First-principles data

| Formula | Symmetry | System | Method | Remark | Result |
|---|---|---|---|---|---|
| Co3FeN | Pm-3m | [110] axis strained uniaxially by +2.4% | PET-OMat-S (machine-learned potential) | - | strain energy 3.253 meV/atom; uniaxial stress (+ tensile, − compressive) 4.240 GPa |
| Ni5Ge | C2/m | ε_biax = -1% in the (100) plane | PET-OMat-S (machine-learned potential) | - | strain energy 2.194 meV/atom; average in-plane stress (tensile positive) -3.182 GPa |
| In8As3Sb5 | C222 | [100] axis strained uniaxially by -1.6% | r²SCAN | doubtful | strain energy 1.680 meV/atom |
| Ag2SrSeTe | P3m1 | ε_biax = -3% in the (10-10) plane | GGA-PBEsol | - | strain energy 11.17 meV/atom; average in-plane stress (tensile positive) -2.349 GPa |
| NiRhPdGa | F-43m | -1% biaxial strain in the (001) plane | PET-OMat-S (machine-learned potential) | - | strain energy 0.313 meV/atom; average in-plane stress (tensile positive) -0.305 GPa |
| C3H9ClSi | P2_1/m | ε_biax = +2% in the (100) plane | rVV10 | - | strain energy 0.451 meV/atom; average in-plane stress (tensile positive) 0.318 GPa |
| ZrHfO4 | I4_1/a | ε_biax = -0.5% in the (001) plane | GGA-PBEsol | - | strain energy 1.163 meV/atom; average in-plane stress (tensile positive) -3.010 GPa |
| In4PtIrBa2 | Amm2 | [010] axis strained uniaxially by +1% | GGA-PBEsol | - | strain energy 0.584 meV/atom; uniaxial stress (+ tensile, − compressive) 0.652 GPa |
| PbGeSi | P-3m1 | ε_biax = -1.2% in the (0001) plane | HSE | doubtful | strain energy 1.358 meV/atom |
| Zn4SSePo2 | I-42m | +3% uniaxial strain along [110], other dimensions held | GGA-PBEsol | - | strain energy 5.759 meV/atom; uniaxial stress (+ tensile, − compressive) 2.558 GPa |
| CuInSn2O6 | R3 | -2% uniaxial strain along [11-20] | r²SCAN | - | strain energy 3.100 meV/atom; uniaxial stress (+ tensile, − compressive) -3.860 GPa |
| CuAg8 | C2/m | +4.5% biaxial (100) strain at constant perpendicular cell length | EAM (force field) | - | strain energy 43.83 meV/atom; average in-plane stress (tensile positive) 8.308 GPa |
| Sn3Gd | P4/mmm | [110] axis strained uniaxially by -1% | CHGNet 0.3.0 (machine-learned potential) | - | strain energy -0.247 meV/atom; uniaxial stress (+ tensile, − compressive) 0.070 GPa |
| Si2CO6 | C2 | ε_biax = +1.5% in the (001) plane | PET-OMat-S (machine-learned potential) | - | strain energy 2.467 meV/atom; average in-plane stress (tensile positive) 2.371 GPa |
| Heusler MnNi2Sb | Fm-3m | -1% uniaxial strain along [001] | PET-OMat-S (machine-learned potential) | - | strain energy 0.021 meV/atom; uniaxial stress (+ tensile, − compressive) -0.069 GPa |
| VUC2 | Pnma | [001] axis strained uniaxially by +2.25% | PET-OMat-S (machine-learned potential) | - | strain energy 5.859 meV/atom; uniaxial stress (+ tensile, − compressive) 7.137 GPa |
| SnAg3Pt4 | I4/mmm | +2.4% biaxial (110) strain at constant perpendicular cell length | SG4 | - | strain energy 22.36 meV/atom; average in-plane stress (tensile positive) 8.713 GPa |
| VZr8 | I4/mmm | ε_biax = +1.5% in the (001) plane | GGA-PBEsol | doubtful | strain energy 3.568 meV/atom |
| Mo3V5 | P4/mmm | [001] axis strained uniaxially by +2.4% | CHGNet 0.3.0 (machine-learned potential) | - | strain energy 2.829 meV/atom; uniaxial stress (+ tensile, − compressive) 2.757 GPa |
| thoreaulite (SnTa2O6) | - | ε_biax = -3% in the (010) plane | PET-OMAD-S (machine-learned potential) | - | strain energy 13.42 meV/atom; average in-plane stress (tensile positive) -5.681 GPa |
| Pd2Pt2La4As3P | C2 | ε_biax = -2% in the (001) plane | GGA-PBEsol | doubtful | strain energy 15.67 meV/atom |
| W | - | [111] axis strained uniaxially by -0.75% | GFN1-xTB (tight binding) | - | strain energy 1.201 meV/atom; uniaxial stress (+ tensile, − compressive) -3.242 GPa |
| MgMnNb6 | Pm-3 | [111] axis strained uniaxially by -1.6% | r²SCAN | - | strain energy 0.941 meV/atom; uniaxial stress (+ tensile, − compressive) -1.107 GPa |
| Zn2Cd3Te5 | Cm | ε_biax = +1.6% in the (100) plane | bond-order (force field) | - | strain energy 3.690 meV/atom; average in-plane stress (tensile positive) 1.170 GPa |